Calculations on tetrakis(dimethylamido)zirconium adsorbed on a full inhibitor layer of acetic acid (bound by AcOH + OH* → C2H3O2* + H2O; 3.4 per nm²), less one molecule per cell, on amorphous SiO$_{2}$ with 4.1 OH/nm² (surface cell area 1.45 nm²) with rev-vdW-DF2//r²SCAN+rVV10 (remark: not checked against measurements; one patch of a glass that a learned potential made; the slab has a lower form) yield a molecular ΔE$_{ads}$ (negative for binding) of -0.80 eV.